Calculated properties

Formula & Case & Functional & Remark & Result \\
\hline
amorphous Al2O3 on amorphous InGa3Zn2O8 & O atom (bonded to 1 H at 0.99 Å, 1 Ga at 1.96 Å, 1 Zn at 2.24 Å and 1 In at 2.47 Å; bonded to the added H; 4.0 Å into the amorphous InGa3Zn2O8 from the interface) at W on Ga's site with added H (charge +4; 2.8 Å into the amorphous InGa3Zn2O8 from the interface) in a stack & PBEsol ΔSCF on HSE06 geometries & atoms' shifts narrowly missed their lab check; one small model of the interface; includes a wider rearrangement of the stack; a lower structure may be missing & O 1s core-level shift with respect to the mean binding energy in the interior of a-InGa3Zn2O8 without the defect 1.58 eV; O 1s initial-state shift with respect to the average binding energy in the interior of the amorphous InGa3Zn2O8 without the defect 1.19 eV; O 1s CLS, screening part (ref. mean line inside defect-free a-InGa3Zn2O8) 0.39 eV \\
amorphous In-Ga-Zn-O (In:Ga:Zn = 5:1:6) & O atom (neighbours Zn at 1.93 Å (which has 4 O), Zn at 2.10 Å (4 O), In at 2.13 Å (5 O), In at 2.42 Å (4 O); 3.05 Å from the defect) at an O vacancy holding one H (charge -1; as H on metal; the missing O was bonded to 2 In and 2 Zn; nearest metals In at 1.6 Å, In at 1.9 Å, In at 2.5 Å, Zn at 2.5 Å and Zn at 2.8 Å) & r2SCAN ΔSCF & not checked against measurements; a learned potential made the glass; it may ionize in a larger cell; metals trap two of the electrons, and in HSE06 such forms are almost never as stable as charge +1; includes a lasting rearrangement of the glass; without the cell's charged background, about 0.2 eV higher per unit of positive charge & core-electron binding energy shift ΔCEBE of O 1s from the O mean in the defect-free film -0.50 eV \\
hydrogen-passivated Si0.5Ge0.5(100)-2×1 surface (one H on each dimer atom) & O atom (bonded to O, and to Si of the surface; one of 2 alike) of intact adsorbed O3, coverage = 0.82/nm2 & r2SCAN ΔSCF on r2SCAN+rVV10 geometries & not checked against measurements; one random arrangement of the alloy; at best metastable, as a reacted form is lower; a bond of the surface opens; less sure, as electrons probably drifted into a level that the hole pulls down & O 1s binding energy minus that of O bonded to O in gaseous O3 -4.78 eV; O 1s binding-energy shift due to final-state effects (relative to O bonded to O in O3 gas) -3.10 eV \\
sinoite (disilicon dinitride oxide) & hydrogen in an interstitial position (H_i), charge -1, atom: O with 2 Si at 1.61 to 1.66 Å, 2.2 Å from the defect & HSE06 ΔSCF on r2SCAN geometries & such values missed their lab check & EB(O 1s) − EB(O 1s, perfect crystal) -1.49 eV \\